{"compound": "Mn5Ir4", "space_group": "I4/mmm", "system": "at 6 GPa", "method": "DFT-PBEsol", "remark": "not the ground state; doubtful: the run may have ended in a false, metastable or unconverged electronic or spin state", "magnetic moment [μB/atom]": 0.19}
{"compound": "H4CuO2Cl2", "space_group": "Pmna", "system": "at 2.5 GPa", "method": "r2SCAN+rVV10", "largest spin moment on one atom [μB]": 0.662}
{"compound": "HfSnO4", "space_group": "Pmn2_1", "system": "+2% uniaxial strain along [001]", "method": "DFT (r2SCAN)", "energy relative to the unstrained cell [meV/atom]": 1.992, "uniaxial stress, positive in tension [GPa]": 2.765}
{"compound": "PuSi3", "space_group": "Pm-3m", "method": "MACE-MPA-0 (machine-learned potential)", "remark": "not the ground state", "volume [Å³/atom]": 16.4}
{"compound": "Pb2HgS2Br2", "space_group": "C2/m", "method": "r2SCAN+rVV10", "shear modulus (Hill average) [GPa]": 11.05, "Young's modulus (Hill average) [GPa]": 28.93, "Poisson's ratio (Hill average)": 0.309, "longitudinal speed of sound in a polycrystal [km/s]": 2.448, "transverse speed of sound in a polycrystal [km/s]": 1.287}
{"compound": "HfNb2P", "space_group": "Cmcm", "system": "+1.5% biaxial strain in the (001) plane", "method": "DFT (r2SCAN)", "theoretical band gap [eV]": 0.00}
{"compound": "SrBi2O4", "space_group": "R-3m", "method": "DFT (LDA)", "volume [Å³/atom]": 18.4}
{"compound": "ZrPd6Bi", "space_group": "P4/mmm", "method": "DFT (r2SCAN)", "remark": "doubtful", "density of states within about 0.2 eV of the Fermi level [states/eV per atom]": 0.435}
{"compound": "Fe8InGaAl6", "space_group": "Fmmm", "system": "no spin", "method": "DFT-PBEsol", "theoretical band gap [eV]": 0.00}
{"compound": "CsPH", "space_group": "C2/m", "method": "r2SCAN50", "theoretical band gap [eV]": 3.57}
{"compound": "CdHg4SeTe4", "space_group": "Imm2", "method": "DFT (r2SCAN)", "bulk modulus [GPa]": 42}
{"compound": "RuMo2SiN2", "space_group": "P4mm", "method": "PET-OMat-S (machine-learned potential)", "lowest optical phonon at the zone centre (negative if imaginary) [cm⁻¹]": 64.58}